DFT results

GeSb2Te4, sheet, +2% biaxial strain in its plane; DFT (r2SCAN); theoretical minimum direct band gap 0.521 eV